Calculated properties

Crystal & Space group & Case & Functional & Elastic strain energy [meV atom⁻¹] & Direction-averaged in-plane stress σip (positive for tension) [GPa] \\
\hline
AlBN2 & P3m1 & -1.5% equibiaxial strain in (0001) & PET-OMAD-S (machine-learned potential) & 6.492 & -8.691 \\